one Ti atom on free-standing pristine monolayer 1H-WSe2, at 4% biaxial tension / HSE06+rVV10 on r2SCAN+rVV10 geometries (remark: the same calculation in r2SCAN+rVV10 missed its lab check; may not be converged) / energy at the top of the pass-through barrier, relative to the atom far from the sheet -1.38 eV
one P atom on free-standing monolayer h-BN with a four-atom hole (one N and its three neighbours) whose 6 rim atoms are replaced by O / HSE06-D3(BJ) on r2SCAN+rVV10 geometries (remark: r2SCAN+rVV10 missed the one such barrier measured; partly strain, at r2SCAN+rVV10's lattice constant) / ΔE from the free atom to the saddle point for through-sheet diffusion 1.80 eV / transmission transition-state energy referenced to the adsorbed atom on the undefected layer 1.97 eV
one C atom on free-standing monolayer 1H-MoS2 with one S vacancy in the upper face / HSE06-D3(BJ) on r2SCAN+rVV10 geometries (remark: r2SCAN+rVV10 missed the one such barrier measured; bonds of the sheet break open; new bonds form within the sheet; partly strain, at r2SCAN+rVV10's lattice constant) / ΔE from the free atom to the saddle point for through-sheet diffusion -2.79 eV
one Si atom on free-standing monolayer h-BN with a 21.8° tilt boundary of pentagons and heptagons, with B-B bonds, the relaxed defect's two sides differ, and one is called the upper / HSE06-D3(BJ) on r2SCAN+rVV10 geometries (remark: r2SCAN+rVV10 missed the one such barrier measured; bonds of the sheet break open; partly strain, at r2SCAN+rVV10's lattice constant) / ΔE from the free atom to the saddle point for through-sheet diffusion 0.85 eV / transmission transition-state energy referenced to the adsorbed atom on the undefected layer 1.63 eV
one H guest atom on free-standing monolayer 1H-WS2 with a top-and-bottom pair of V_S (closest possible) / HSE06-D3(BJ) on r2SCAN+rVV10 geometries (remark: r2SCAN+rVV10 missed the one such barrier measured; partly strain, at r2SCAN+rVV10's lattice constant) / ΔE from the free atom to the saddle point for through-sheet diffusion -2.02 eV / transition-state energy for passing through the sheet, relative to ½ H2 0.24 eV / transmission transition-state energy referenced to the adsorbed atom on the undefected layer -1.62 eV